{"compound": "Ac2Ru2Sn4H", "space_group": "Pm", "system": "non-spin-polarized", "method": "r2SCAN meta-GGA", "volume per atom [Å³ per atom]": 24.2}
{"compound": "Li2Ac3Rh7", "space_group": "P63/mmc", "method": "r2SCAN meta-GGA", "volume per atom [Å³ per atom]": 18.6}
{"compound": "BaLa2In3", "space_group": "P4/mmm", "method": "GGA-PBE", "volume per atom [Å³ per atom]": 33.5}
{"compound": "BiMgAsTe4", "space_group": "C2/m", "method": "r2SCAN+rVV10", "volume per atom [Å³ per atom]": 31.6}